With r2SCAN+rVV10, we obtain for a loss peak (mostly the rock of CH3 bonded to O) in the infrared difference spectrum (after less before, reacting groups only, field normal to the surface, 20 cm-1 line width) of the step O-H* + O-Hf(OMe)3* → (O)2Hf(OMe)2* + MeOH (earlier: Hf(OMe)4 monomer binds at O-H and loses OMe as MeOH) on amorphous SiO2 with 4.1 OH per nm² (1.5 nm² cell) (remark: not checked against measurements; one small patch, and a learned potential made the glass; the product may have lower forms) an integrated IR intensity of a single line as high as the loss peak, per cell of 150 km/mol.
Calculations on a loss peak (mostly the Ge-H stretch of GeH bonded to Ge and two Si) in the infrared difference spectrum (after less before, reacting groups only, field normal to the surface, 20 cm-1 line width) of the step Br* + H* → HBr(g) (at two bonded surface atoms (Ge-Br and Ge-H)) on otherwise H-covered Si(110) (1.3 nm² cell) with r2SCAN+rVV10 (remark: not checked against measurements; the product may have lower forms) yield an integrated IR intensity of a single line as high as the loss peak, per cell of 11 km/mol.
With r2SCAN+rVV10, we obtain for a loss peak (mostly the bend of NH bonded to two Si) in the infrared difference spectrum (after less before, reacting groups only, field normal to the surface, 20 cm-1 line width) of the step O-H* + HfCl4 → O-HfCl3* + HCl on β-Si<sub>3</sub>N<sub>4</sub>(0001) with surface densities of 6.0 nm⁻² for OH and 6.0 nm⁻² for NH (in-plane cell area of 1.5 nm²) (remark: not checked against measurements; the product may have lower forms) an integrated IR intensity of a single line as high as the loss peak, per cell of 23 km/mol.